Computed values

DFT-r2SCAN predicts that CsV3O6(TeO3)2 [P63] has a bulk elastic modulus of 46 GPa.

DFT-r2SCAN gives YIrGe<sub>2</sub> [Immm] a bulk elastic modulus of 134 GPa.

DFT-r2SCAN predicts that Eu<sub>2</sub>GeB<sub>2</sub>O<sub>8</sub> [Pbcn] has a bulk elastic modulus of 133 GPa.

DFT-r2SCAN gives HfCrIn<sub>5</sub> [P4/mmm] a bulk elastic modulus of 70 GPa.

DFT-r2SCAN gives Nb<sub>5</sub>VPt<sub>2</sub> [P-4m2] a bulk elastic modulus of 210 GPa.

DFT-r2SCAN gives Sc2Ga [P63/mmc] a bulk elastic modulus of 77 GPa.

r2SCAN+rVV10 predicts that C<sub>20</sub>H<sub>8</sub>CoN<sub>6</sub>S<sub>8</sub> [P-1] has a bulk elastic modulus of 13 GPa.

DFT-r2SCAN gives NaMn(CN)<sub>3</sub> [R-3] a bulk elastic modulus of 35 GPa.